[TM] Au5Li (P-62m): volume = 16.5 Å³ per atom
[DFT-r2SCAN] Cu2NiSn (P4/nmm) (remark: without LO-TO splitting): highest zone-center phonon frequency = 229 cm⁻¹